DFT results

With GGA-PBEsol, we obtain for double perovskite UMgBa2O6 a lowest optical phonon at the zone centre (negative if imaginary) of -69.31 cm⁻¹, a mean electronic relative permittivity of 4.422, a long-wavelength refractive index (mean over directions) of 2.103 and a birefringence (extraordinary less ordinary index) of 0.000.
Calculations on NiCo3Fe4 (Pmmm, no. 47) with PET-OMat-S (machine-learned potential) yield a lowest optical phonon at the zone centre (negative if imaginary) of 61.13 cm⁻¹.
Calculations on Ge3Si8C (P3m1) with GFN1-xTB (tight binding) yield a lowest optical phonon at the zone centre (negative if imaginary) of -30.57 cm⁻¹.
With SevenNet-l3i5 (machine-learned potential), we obtain for Ta2Mg4O9 (P3, no. 143) a lowest optical phonon at the zone centre (negative if imaginary) of 53.42 cm⁻¹.
With HSE, we obtain for Zr3HfSb2As2 (P3m1, no. 156) a lowest optical phonon at the zone centre (negative if imaginary) of 84.49 cm⁻¹.
With PET-MAD-S 1.6 (machine-learned potential), we obtain for NbTi3C2N2 (R-3m, no. 166) a lowest optical phonon at the zone centre (negative if imaginary) of 143.2 cm⁻¹.
With PET-OMat-S (machine-learned potential), we obtain for Sr3ZnSb2O9 (P-3m1) a lowest optical phonon at the zone centre (negative if imaginary) of -116.3 cm⁻¹.
Calculations on Ni3CoInBi (P-6m2) with PET-OMat-S (machine-learned potential) yield a lowest optical phonon at the zone centre (negative if imaginary) of 41.71 cm⁻¹.